Simulation summary

| Formula | Symmetry | System | Functional | Remark | Result |
|---|---|---|---|---|---|
| CrPdFeNi3 | R3m | - | PET-OMat-S (machine-learned potential) | not the ground state | formation enthalpy 0.07 eV per atom |
| Ba2MgH6 | Fm-3m | - | DFT-PBEsol | - | lowest optical phonon frequency at Γ (imaginary shown as negative) 99.48 cm⁻¹; mean electronic dielectric constant ε_∞ 4.980; mean long-wavelength refractive index 2.232; birefringence Δn (n_e − n_o) 0.000 |
| RbTaO3 | Pm-3m | - | DFT (LDA) | doubtful | lowest optical phonon frequency at Γ (imaginary shown as negative) 65.66 cm⁻¹ |
| TaIrGe | F-43m | +2% biaxial strain in the (110) plane, other dimensions held | rSCAN | - | strain energy 20.32 meV atom⁻¹; average in-plane stress (σ_xx + σ_yy)/2 (tensile > 0) 8.953 GPa |